Computed values

With r2SCAN meta-GGA, we obtain for Co at the Rh Σ3 (111)[1-10] symmetric tilt GB (fcc) (one solute atom per 0.75 nm²) (remark: this method missed its lab check) a segregation energy from a substitutional site in bulk Rh (negative if bound) (most stable site) of -0.06 eV.
Calculations on S at the coincidence interface of Rh(111) with Ti-terminated TiN(111) (one solute atom per 1.00 nm², matched at 16:13 surface cells, rotated by 13.9°, TiN strained by -0.4% and -0.4%) with r2SCAN meta-GGA (remark: not checked against measurements; an idealized interface, with no sites tried inside the TiN) yield a segregation energy from a substitutional site in bulk Rh (negative if bound) (most stable site) of -0.74 eV.
Calculations on Si at the Rh(111)/α-quartz SiO2(0001) coincidence interface with O-terminated SiO2 (one solute atom per 0.81 nm², matched at 13:4 surface cells, rotated by 13.9°, SiO2 strained by -1.5% and -1.5%) with DFT (PBEsol) (remark: not checked against measurements; an idealized interface, with no sites tried inside the SiO2; a lower, rearranged form isn't counted) yield a segregation energy from a substitutional site in bulk Rh (negative if bound) (most stable site) of -1.19 eV.